Task: estimate the r2SCAN, with a whole hole result for Rb$_2$LiAlH$_6$ (#225) (element: Al, hole: whole).
Answer: position of the first maximum in the first derivative of the full-core-hole Al K-edge XAS spectrum 1562.6 eV, photon energy of the first Al K-edge NEXAFS peak (FCH) 1563.2 eV, absorption cross-section at the first Al K-edge peak with a full core hole 0.379 Mb and energy of the strongest Al K-edge peak (full core hole) 1563.2 eV